First-principles data

* high-temperature clinopyroxene CrLiSi₂O₆, neutral Si on the Cr site, 40 atoms/cell: HSE06 net spin moment of the cell 10 μB, largest spin moment on one atom 3.139 μB
* β-Li₃AsO₄, substitutional Cl on the O site (site 3 of 3), 1 of 16 replaced: PBE net spin moment of the cell 0.999 μB, largest spin moment on one atom 0.245 μB
* ScGaGeSiO7 in P1, B substituting for Ge, 1 in 4: r2SCAN+rVV10 net spin moment of the cell 1 μB, largest spin moment on one atom 0.456 μB
* Al₂In₂AsPSb₂ in #25, substitutional Sn on the Al site (next to 2 P and 2 Sb), with 25% tin: PBE (remark: doubtful) net spin moment of the cell 0.468 μB, largest spin moment on one atom 0.075 μB